{"formula": "BaAg2GeSSe3", "sg": "P1", "case": "-1% uniaxial strain along [100]", "xc": "PBEsol", "remark": "without LO-TO splitting", "ω_max(Γ) [1/cm]": 365}
{"formula": "trigonal Ga₂AlPAs₂", "sg": "P3m1", "xc": "r2SCAN", "remark": "without LO-TO splitting", "ω_max(Γ) [1/cm]": 416}
{"formula": "Pb5S2Se2Te", "sg": "R3m", "xc": "r2SCAN", "remark": "without LO-TO splitting", "ω_max(Γ) [1/cm]": 221}
{"formula": "Zn5Se4Te", "sg": "R3m", "xc": "PBEsol", "remark": "without LO-TO splitting", "ω_max(Γ) [1/cm]": 238}